DFT results

formula	space group	case	theory	remark	formation energy [eV]
Mg3GaAlN4	Cc	neutral aluminum-on-magnesium antisite (Al_Mg) (site 3 of 3), 36-site supercell, all Δμ = 0 relative to the elemental phases	MACE-MPA-0 (machine-learned potential)	-	0.2
Ca2Cu4ZnGe3	P-4m2	neutral Zn-on-Cu antisite (site 2 of 3), 30-atom cell, from the pure elements	vdW-DF-cx	doubtful: it includes the strain energy of another functional's geometry	0.0
rock-salt GaP	Fm-3m	neutral missing gallium atom (v_Ga), 32-atom simulation cell, Ga-rich chemical potentials	PBEsol	-	1.7
HfWTi3C5	R3m	neutral titanium-on-hafnium antisite (Ti_Hf), 40-site supercell, all Δμ = 0 relative to the elemental phases	TM	doubtful: it includes the strain energy of another functional's geometry	0.2